DFT results

GeS [P3m1], (0001)-plane biaxial strain: +1% | rev-vdW-DF2 | lowest q = 0 optical phonon frequency ν$_{opt}$ (minus sign if imaginary): 223.1 cm-1
KTlS$_{3}$ [Cmc2$_{1}$], shear strain of +3.38% between the [001] and [010] directions | PBEsol | lowest q = 0 optical phonon frequency ν$_{opt}$ (minus sign if imaginary): 19.85 cm-1
In4As2NP [Cm] | BEEF-vdW | lowest q = 0 optical phonon frequency ν$_{opt}$ (minus sign if imaginary): 34.05 cm-1
B$_{7}$N$_{2}$P$_{4}$As [R3m] | PBEsol | lowest q = 0 optical phonon frequency ν$_{opt}$ (minus sign if imaginary): 101.1 cm-1
LaNi2Ga [R-3m] | MACE-MPA-0 (machine-learned potential) | lowest q = 0 optical phonon frequency ν$_{opt}$ (minus sign if imaginary): 65.15 cm-1
ZrTiAg [I4mm], uniaxial strain ∥ [100]: -2% | PBEsol | lowest q = 0 optical phonon frequency ν$_{opt}$ (minus sign if imaginary): 123.5 cm-1
BaPtAl$_{6}$ [P4/mmm] | SOGGA | lowest q = 0 optical phonon frequency ν$_{opt}$ (minus sign if imaginary): 87.03 cm-1
GeSi5 [Imm2] | r2SCAN | lowest q = 0 optical phonon frequency ν$_{opt}$ (minus sign if imaginary): 127.4 cm-1 | mean phonon thermal conductivity κ$_{ph}$ at a temperature of 300 K: 63.98 W m⁻¹ K⁻¹ | orientation-averaged phonon thermal conductivity at 300 K for isotopically pure material: 70.89 W m⁻¹ K⁻¹
MoNAs [C2/m] | PBEsol | lowest q = 0 optical phonon frequency ν$_{opt}$ (minus sign if imaginary): 108.6 cm-1
delafossite AgAlO$_{2}$ [R$\bar{3}$m], at 6 GPa | r2SCAN | lowest q = 0 optical phonon frequency ν$_{opt}$ (minus sign if imaginary): 92.43 cm-1 | mean phonon thermal conductivity κ$_{ph}$ at a temperature of 300 K: 59.67 W m⁻¹ K⁻¹ | lattice thermal conductivity perpendicular to the c axis at 300 K: 63.72 W m⁻¹ K⁻¹ | κ$_{L}$ along the c axis at 300 K: 51.56 W m⁻¹ K⁻¹ | orientation-averaged phonon thermal conductivity at 300 K for isotopically pure material: 60.47 W m⁻¹ K⁻¹
V4Pt [C2/m] | PBEsol | lowest q = 0 optical phonon frequency ν$_{opt}$ (minus sign if imaginary): 103.3 cm-1
Ga$_{2}$AsBi [I$\bar{4}$2d] | r2SCAN | lowest q = 0 optical phonon frequency ν$_{opt}$ (minus sign if imaginary): 49.91 cm-1